First-principles data

| compound | symmetry | method | remark | result |
|---|---|---|---|---|
| Ti3VIn2 | Amm2 | DFT-r2SCAN | doubtful | Ti–neighbour distance averaged over the 4 closest atoms 2.750 Å |
| ZrTi3Ni4In2Sb2 | C2 | DFT-HSE06 | - | Ti–neighbour distance averaged over the 4 closest atoms 2.561 Å; Zr–neighbour distance averaged over the 4 closest atoms 2.612 Å |